compound  symmetry  theory  result
InGaSe3  R3m  at 0 K, r2SCAN+rVV10  maximum clamped Pockels coefficient r^S 12.15 pm/V; largest n³r at constant strain 246.0 pm/V; maximum clamped electro-optic figure of merit n³r/ε (ε along the field) 27.63 pm/V
CuYS2  No. 156  at 0 K, r2SCAN  maximum clamped Pockels coefficient r^S 3.94 pm/V; n³r^S in the optimum orientation 83.2 pm/V; maximum clamped n³r/ε (ε along the applied field) 8.02 pm/V
InGaSe3S2  Cc  at 0 K, r2SCAN  maximum clamped Pockels coefficient r^S 22.55 pm/V; largest n³r at constant strain 529.0 pm/V; maximum clamped n³r/ε (ε along the applied field) 32.51 pm/V
AlLaN2  No. 19  at 0 K, PBEsol  maximum clamped Pockels coefficient r^S 3.88 pm/V; largest n³r at constant strain 87.7 pm/V; maximum clamped n³r/ε (ε along the applied field) 3.45 pm/V
K6Ta3Nb3O24B4  No. 189  at 0 K, r2SCAN  maximum clamped Pockels coefficient r^S 158.91 pm/V; n³r^S in the optimum orientation 1395.8 pm/V; maximum clamped n³r/ε (ε along the applied field) 9.38 pm/V
InBaNaTe2  No. 156  at 0 K, r2SCAN+rVV10  maximum clamped Pockels coefficient r^S 10.69 pm/V; largest n³r at constant strain 168.9 pm/V; maximum clamped electro-optic figure of merit n³r/ε (ε along the field) 14.73 pm/V
NaKSb2Se4  No. 1  at 0 K, r2SCAN+rVV10  maximum clamped Pockels coefficient r^S 29.42 pm/V; largest n³r at constant strain 653.5 pm/V; maximum clamped electro-optic figure of merit n³r/ε (ε along the field) 49.31 pm/V
RbTlSe  R3m  at 0 K, r2SCAN+rVV10  maximum clamped Pockels coefficient r^S 9.86 pm/V; largest n³r at constant strain 135.1 pm/V; maximum clamped electro-optic figure of merit n³r/ε (ε along the field) 13.79 pm/V
TlNaSe  No. 156  at 0 K, r2SCAN+rVV10  maximum clamped Pockels coefficient r^S 12.43 pm/V; largest n³r at constant strain 215.0 pm/V; maximum clamped electro-optic figure of merit n³r/ε (ε along the field) 18.06 pm/V
VNbTe2Cl6O2F8  No. 8  at 0 K, r2SCAN+rVV10  maximum clamped Pockels coefficient r^S 15.17 pm/V; largest n³r at constant strain 85.1 pm/V; maximum clamped electro-optic figure of merit n³r/ε (ε along the field) 11.78 pm/V
RbTiO10N3  No. 4  at 0 K, r2SCAN+rVV10  maximum clamped Pockels coefficient r^S 66.96 pm/V; largest n³r at constant strain 314.0 pm/V; maximum clamped electro-optic figure of merit n³r/ε (ε along the field) 22.88 pm/V